Calculated properties

At the SevenNet-0 (machine-learned potential) level, F₆SnSr (Fm-3m, #225) shows a bulk modulus B of 52 GPa. At the DFT-r2SCAN level, AlCuNi (Cmcm, #63) (+2.4% (010) biaxial strain) shows a lowest zone-center optical phonon frequency (negative if imaginary) of 78.94 1/cm.